First-principles data

A sheet of InGaS2 (two layers, parallel, S over S) was studied in PBE+D3(BJ) (remark: doubtful), where its ionization energy equals 6.42 eV. Within LDA+SOC, a sheet of BSb (two layers, parallel, Sb over B) (remark: doubtful) is found to have an ionization energy of 4.80 eV.